Computed values

crystal & symmetry & theory & theoretical E_gap [eV] & measured \\
\hline
HgCd3Te4 & Cm & HSE & 1.00 & Cd0.75Hg0.25Te (alloy, F-43m): optical gap = 1.15 eV (film, electrodeposited as x = 0.72, annealed at 300 C with Hg loss, optical absorption) \\
MgHfZrIn & Pmmm & r²SCAN & 0.00 & - \\